Simulation summary

Ag2MgGeS4 (space group I-4) by DFT-r2SCAN -> cell volume per atom 22.4 Å³ per atom
Mo2CuRh (space group Pmm2) by mBEEF (remark: doubtful: it includes the strain energy of another functional's geometry) -> heat of formation 0.01 eV/atom
BiLi2Cs (space group Pmmn) by SevenNet-0 (machine-learned potential) -> θD from elastic constants 114.8 K
NbTaHf2N4 (space group P3m1) by DFT-PBEsol -> calculated bandgap energy 0.00 eV